Computed values

formula, system, functional, remark, energy barrier measured from the isolated adsorbed reactants [eV]
the reaction cyclo[C(O)CCHCHCHCH]* + O* → cyclo[C(O)CCCHCHCH]* + OH* on Ir(100), -, RPBE//rev-vdW-DF2, "the barrier may be too low, as DFT didn't follow the whole path", 1.05
oxygen-assisted abstraction Mo(C6H6)(CO)3* + O* → Mo(C6H6)(CO)2* + CO2* on Mo(110) precovered with 9.1 O per nm², simulation cell of 1.75 nm² in the surface plane, rev-vdW-DF2, "this method missed its lab check on clean surfaces' barriers; the barrier may be far too high, as the path may not begin at the reactant's lowest pose", 4.49
the reaction Rh(EtCp)* + O* → Rh* + cyclo[C(CH2CH3)CH(O)CHCHCH]* on Rh(100), -, rev-vdW-DF2, "this method missed its lab check; the saddle is only one stage's, and another may be higher; DFT didn't follow the whole path", 1.79
the reaction HfF4* + H* → HfF3* + HF* on Hf/N-terminated HfN(100), -, rev-vdW-DF2, "this method missed its lab check; a lower path, on which other bonds change too, may exist; freeing the products takes more than this barrier; a lower minimum lies just before the saddle; only an estimate, as no saddle converged; a reactant or product has no intact minimum", 2.67
surface step Al(C2H5)2* + NiCl2* → Al(C2H5)2Cl* + NiCl* on the aluminum-terminated (100) face of NiAl, -, optB88-vdW//rev-vdW-DF2, the same calculation in rev-vdW-DF2 missed its lab check, 0.53
ZrCpCl3* + AlCl3* → ZrCpCl2* + AlCl4* on Al-terminated D0_23-ZrAl3(110), -, rev-vdW-DF2, this method missed its lab check; further bonds break past the saddle, 0.49
NH2* + O* → NH* + OH* over the Mo/Si-terminated (110) face of tetragonal MoSi2, -, rev-vdW-DF2, this method missed its lab check, 1.00
reaction Ru(C2H5)Cp(CO)2* + O* → Ru(C2H5)Cp(CO)* + CO2* on Ru(0001) precovered with 7.5 O per nm², simulation cell of 1.59 nm² in the surface plane, rev-vdW-DF2, "this method missed its lab check on clean surfaces' barriers; an adsorbed state may be short-lived; the barrier may be far too high, as the path may not begin at the reactant's lowest pose; the barrier may be too low, as DFT didn't follow the whole path", 1.99
reaction of adsorbed Ni(tmeda)Cl2 with adsorbed Al(CH3)2Cl to give adsorbed Ni(tmeda)Cl and adsorbed Al(CH3)2Cl2 on Al-terminated Ni2Al3(10-11), tmeda: tetramethylethylenediamine, rev-vdW-DF2, "this method missed its lab check; only an estimate, as no saddle converged; further bonds break past the saddle", 0.38
conversion of adsorbed CH3C(CH)O and adsorbed oxygen into adsorbed CH3C(C)O and adsorbed OH on Pt(111), -, rev-vdW-DF2, "this method missed its lab check; a lower path, on which other bonds change too, may exist", 1.40
surface step TiI4* + Al* → TiI3* + AlI* on the Al-terminated Al3Ti(110) surface carrying 17.1 preadsorbed Al per nm², simulation cell of 1.4 nm² in the surface plane, RPBE//rev-vdW-DF2, "an adsorbed state may be short-lived; it may split as it lands; the surface itself rearranges; the layer rearranges into a higher form than its reference, and a lower one may exist; only an estimate, as no saddle converged; the top lies below the separated reactants or products", -0.05